Computed values

Within r2SCAN, an In atom (bonded to 6 O; 3.62 Å from the defect) at interstitial H (charge +1; as a hydroxyl; nearest metals Zn at 2.6 Å, Zn at 2.6 Å, In at 2.8 Å, In at 2.9 Å and Ga at 3.2 Å) in low-density non-crystalline InGaZnO4 (mass density 5.24 g/cm³) (remark: not checked against measurements; a learned potential made the glass; without the cell's charged background, about 0.2 eV higher per unit of positive charge; with the core hole its sign may differ) is found to have an initial-state In 1s core-level binding energy shift relative to the In average in the defect-free film of -0.70 eV and a defect-induced initial-state shift in the In 1s binding energy of the same atom of -0.17 eV. the reaction Ru(tmm)(CO)3* → Ru(tmm)(CO)2* + CO* on Ru(0001) precovered with 3.1 tmm per nm² (1.59 nm² cell, tmm: trimethylenemethane) was studied in optB88-vdW//rev-vdW-DF2 (remark: the same calculation in rev-vdW-DF2 missed its lab check on clean surfaces' barriers; getting through the layer probably has a higher barrier), where its forward activation barrier from the adsorbed reactant equals 1.31 eV and its apparent activation barrier, referenced to the gas-phase reactant equals 0.65 eV. Within RPBE, W on Ag(100) in pseudomorphic registry (remark: the same calculation in r2SCAN+rVV10 missed its lab check on wetting; a layer relaxed to another structure in this method) is found to have an energy change per atom on transferring metal from its unstrained bulk to monolayer 3 of 0.68 eV. Within PBEsol, Ir(111) with a quarter monolayer of S (remark: the added element's arrangement is assumed) is found to have an E_vac − EF of 5.09 eV. An O atom (bonded to 2 Ga and 1 Zn; 2.73 Å from the defect) at an O vacancy holding one H (charge +1; as H on metal; the missing O was bonded to 2 Ga and 2 Zn; nearest metals Ga at 1.8 Å, Ga at 2.3 Å, Zn at 2.3 Å, Zn at 2.5 Å and Zn at 3.2 Å) in amorphous In-Ga-Zn-O (In:Ga:Zn = 1:3:6) was studied in LAK on r2SCAN geometries (remark: such values missed their lab check; a learned potential made the glass), where its C_Q (e²qQ/h) of ¹⁷O equals 4.50 MHz. Within rev-vdW-DF2, the band of the C-H stretch of CH3 bonded to N (the lower in wavenumber of 2 such; 2 modes per cell) at the reacting site after the step N-H* + SiMe2(NMe2)2 → N-SiMe2(NMe2)* + HNMe2 on β-Si3N4(0001) covered with NH2 (6.0 nm⁻²) and NH (6.0 nm⁻²) (1.5 nm² cell) (remark: the product may have lower forms) is found to have a mean length of the bonds involved in the stretch of 1.112 Å. Within transition-state theory on HSE06-D3(BJ)//r2SCAN+rVV10, the reaction [C8H17S]* + MoO2Cl2 → Cl* + [C8H17S]MoO2Cl at a full inhibitor layer of 1-octanethiol (bound by OctSH + OH* → C8H17S* + H2O; 4.5 per nm²), less one molecule per cell, on amorphous Al2O3 with 7.2×10¹⁴ OH/cm² (1.11 nm² cell, gas at 10 Pa) (remark: not checked against measurements; one patch of a glass that a learned potential made; the slab has a lower form; with estimated vibrations) is found to have an Arrhenius activation energy for desorption of the gaseous product at 400 °C of 1.29 eV and a lg(k_des/s⁻¹) for gaseous product desorption, T = 400 °C of 9.7. Within optB88-vdW//r2SCAN+rVV10, the reaction PhCOOH → C7H5O2* + H* (by C-H scission; PhCOOH = benzoic acid) on bare (110) face of molybdenum (1.12 nm² cell) (remark: r2SCAN+rVV10 missed its lab check on barriers) is found to have a ΔE‡ (from the adsorbed state) of 1.02 eV and a transition-state energy relative to the separated reactants of -2.50 eV.